formula & space group & case & functional & result \\
\hline
Ti2SnC MAX phase & P63/mmc & - & WC & calculated band gap 0.0 eV \\
LiTlCl$_{4}$ & C2/m, #12 & - & rev-vdW-DF2 & volume 24 Å³ per atom \\
TiB & Pnma, #62 & - & DFT-r2SCAN & density of states within about 0.4 eV of the Fermi level 0.492 states/eV per atom \\
Au2Al & Pnma & - & DFT-PBEsol & volume 16 Å³ per atom \\
ordered Cd$_{0.5}$Hg$_{0.5}$S & R-3m, #166 & - & DFT-PBEsol & density of states within about 0.4 eV of the Fermi level 0.342 states/eV per atom \\
PtAuAl & Cmmm, #65 & (1,1) superlattice & PET-OMat-S (machine-learned potential) & formation energy -0.6 eV per atom \\
MoWAsPBr₂ & P3m1, trigonal & periodic 1/1 multilayer & r2SCAN+rVV10 & volume 20 Å³ per atom \\
TiRhCu$_{2}$Ni$_{2}$ & P-4m2, #115 & (2,2) superlattice & DFT-r2SCAN & shear modulus (Hill average) 93.76 GPa; Young's modulus (Hill average) 244.4 GPa; Poisson's ratio (Hill average) 0.303; longitudinal speed of sound in a polycrystal 6.062 km/s; transverse speed of sound in a polycrystal 3.222 km/s; elastic Debye temperature 466.8 K \\